Compound; Symmetry; System; Theory; Remark; net magnetic moment μ [Bohr magnetons per atom]
Ta₂Ti₂CN₃; Pm; fixed Ta₂W₂CN₃ cell; LAK; -; 0.31
Co₂Al₂SiGe; Imma; -; r2SCAN; -; 0.17
La2InFeO6; R-3; -; CAM-B3LYP; not the ground state; 0.50
Mn₂Ga₂Ge; P3̄m1; -; PBEsol; -; 0.75
MgCdCo₂O₄; R3m; -; r2SCAN; not the ground state; 0.75
Ni₈Sn; I4/mmm; -; r2SCAN+rVV10; -; 0.45
CrAg₃Se₄; P4̄3m; -; TASK; -; 0.13
MnGaSn; I4mm; -; HSE06; not the ground state; 1.07